{"formula": "ZnGa2SnN4", "sg": "Pm", "xc": "r2SCAN", "speed of sound (shear waves, polycrystal) [km s⁻¹]": 3.709, "θD^el [K]": 531.3}